Calculated properties

1. Ge(100)-(2×1):OH,H (one OH and one H per dimer, same-side OH ordering along the row), recoil ejection of H from the surface, individual trajectory of hydrogen recoiling perpendicularly outward from the very top of the slab, initial kinetic energy 5.664 eV, 1 H–O bond to the surface, 0 K, 1.28 nm² cell: r²SCAN molecular dynamics sphere-integrated magnetic moment on the H after 1.72 fs 0.00 μB, sphere-integrated magnetic moment on the H after 3.96 fs 0.00 μB, sphere-integrated magnetic moment on the H after 8.47 fs 0.33 μB, sphere-integrated magnetic moment on the H after 14.99 fs 0.38 μB, sphere-integrated magnetic moment on the H after 22.67 fs 0.38 μB
2. Si(100)-(2×1):OH,H (one OH and one H per dimer, same-side OH ordering along the row), recoil ejection of H from the surface, H coordinated to 1 Si of the surface and sitting 0.64 Å below the top atom, one run after a 3.692 eV kick straight out along the normal, lateral cell area 1.18 nm², 0 K: r²SCAN molecular dynamics sphere-integrated magnetic moment on the H after 2.14 fs 0.00 μB, sphere-integrated magnetic moment on the H after 4.92 fs 0.00 μB, sphere-integrated magnetic moment on the H after 9.04 fs 0.32 μB, sphere-integrated magnetic moment on the H after 14.85 fs 0.35 μB